Simulation summary

## LiAg(101̄0) slab (No. 194), 10.2 Å film
GGA-PBEsol results
density of states within about 0.2 eV of the Fermi level: 0.362 states/eV per atom

## Pd₃Fe (No. 59)
GGA-PBE results
density of states within about 0.2 eV of the Fermi level: 0.631 states/eV per atom
spin polarisation near the Fermi level: -46.71 %
largest spin moment on one atom: 3.339 μB
lab value: Pd3Fe (Cu3Au (L1_2) type, ordered, Pm-3m): ordered moment 3 μB (for Fe, extrapolated to 0 K, neutron diffraction and magnetization)

## TiMo(100) slab (No. 65), 4.7 Å film
GGA-PBEsol results
density of states within about 0.2 eV of the Fermi level: 1.337 states/eV per atom

## platinum dibismuthide (PtBi₂) (No. 139), (100) surface, 10.2 Å film
DFT-LDA results
density of states within about 0.2 eV of the Fermi level: 0.273 states/eV per atom

## molybdenum mononitride (MoN), thin film exposing the (112̄0) face, about 9 Å thick, with W for the outermost Mo
r2SCAN meta-GGA results
density of states within about 0.2 eV of the Fermi level: 0.586 states/eV per atom

## Ga (Cmce), (010) surface, 3.8 Å film
GGA-PBEsol results
remark: doubtful
density of states within about 0.2 eV of the Fermi level: 0.382 states/eV per atom

## TlBi2 (P6/mmm)
GGA-PBE results
density of states within about 0.2 eV of the Fermi level: 0.492 states/eV per atom
mean Fermi velocity: 10.18 10⁵ m/s

## TaRu₂Al (No. 123)
GGA-PBE results
remark: doubtful
density of states within about 0.2 eV of the Fermi level: 0.232 states/eV per atom

## auricupride (AuCu₃), (111) surface, 6.4 Å film
GGA-PBEsol results
density of states within about 0.2 eV of the Fermi level: 0.509 states/eV per atom

## WN, (10-10) film, about 8 Å thick
PW91 results
density of states within about 0.2 eV of the Fermi level: 0.514 states/eV per atom

## Ti₅CN₄(010) slab (No. 71), 6.4 Å film
GGA-PBE results
density of states within about 0.2 eV of the Fermi level: 0.372 states/eV per atom

## ZnPt(001) slab (No. 198), 4.9 Å film
GGA-PBEsol results
density of states within about 0.2 eV of the Fermi level: 0.431 states/eV per atom

## Li₃In(110) slab (No. 225), 4.7 Å film
RPBE results
remark: doubtful
density of states within about 0.2 eV of the Fermi level: 0.438 states/eV per atom

## L10 NiCu (P4/mmm)
GGA-PBEsol results
remark: doubtful
density of states within about 0.2 eV of the Fermi level: 1.146 states/eV per atom

## antimony (Sb), thin film exposing the (0001) face, about 15 Å thick, with Ge for the outermost Sb
GGA-PBEsol results
remark: doubtful
density of states within about 0.2 eV of the Fermi level: 0.567 states/eV per atom

## TaSiC₂ (No. 156)
revPBE results
density of states within about 0.2 eV of the Fermi level: 0.491 states/eV per atom
mean Fermi velocity: 3.257 10⁵ m/s

## LaNiSi(110) slab (No. 109), 4.4 Å film
r2SCAN meta-GGA results
density of states within about 0.2 eV of the Fermi level: 0.794 states/eV per atom

## NiAgIn₄(100) slab (No. 97), 13.6 Å film
GGA-PBEsol results
density of states within about 0.2 eV of the Fermi level: 0.488 states/eV per atom

## bcc Fe (Im-3m), (001) surface, 21.3 Å film
GGA-PBE results
density of states within about 0.2 eV of the Fermi level: 1.045 states/eV per atom
spin polarisation near the Fermi level: 12.18 %
largest spin moment on one atom: 2.977 μB

## CoAl6 (Immm), (001) surface, 9.8 Å film
DFT-LDA results
density of states within about 0.2 eV of the Fermi level: 0.316 states/eV per atom

## CdSnP2 (P3m1)
GGA-PBEsol results
density of states within about 0.2 eV of the Fermi level: 0.168 states/eV per atom
mean Fermi velocity: 2.993 10⁵ m/s

## NaCl-type scandium antimonide(001) slab, 8.8 Å film
WC results
density of states within about 0.2 eV of the Fermi level: 0.185 states/eV per atom

## NbSSe (P63mc), sheet, 1 layer
MS2 results
density of states within about 0.2 eV of the Fermi level: 0.886 states/eV per atom

## Fe2CoPd (P4/mmm), (110) surface, 5.8 Å film
DFT-LDA results
density of states within about 0.2 eV of the Fermi level: 0.774 states/eV per atom
spin polarisation near the Fermi level: -60.63 %
largest spin moment on one atom: 2.911 μB

## RuCoSi₂(100) slab (No. 4), 9.1 Å film
GGA-PBEsol results
density of states within about 0.2 eV of the Fermi level: 0.484 states/eV per atom
largest spin moment on one atom: 0.000 μB

## dihafnium sulfide (Hf₂S) (No. 194), (101̄0) surface, 5.8 Å film
GGA-PBEsol results
density of states within about 0.2 eV of the Fermi level: 1.212 states/eV per atom

## D03 trimanganese silicide(110) slab, 6.0 Å film
r2SCAN meta-GGA results
density of states within about 0.2 eV of the Fermi level: 0.896 states/eV per atom
spin polarisation near the Fermi level: -7.91 %
largest spin moment on one atom: 3.080 μB

## MnP-type nickel monosilicide(001) slab (No. 62), 11.0 Å film
GGA-PBEsol results
density of states within about 0.2 eV of the Fermi level: 0.382 states/eV per atom

## Hf₂Se₃Te (No. 8), two-dimensional (2D) nanosheet, 1 layer
PBE+D3(BJ) results
remark: doubtful
density of states within about 0.2 eV of the Fermi level: 0.109 states/eV per atom

## ZrTaS2Se2 (Pm)
rev-vdW-DF2 results
density of states within about 0.2 eV of the Fermi level: 0.370 states/eV per atom

## TaW, (100) film, about 8 Å thick, with Mo for the outermost Ta
r2SCAN meta-GGA results
density of states within about 0.2 eV of the Fermi level: 1.191 states/eV per atom

## Ge₅Si₂C₃ (No. 160)
r2SCAN meta-GGA results
density of states within about 0.2 eV of the Fermi level: 0.160 states/eV per atom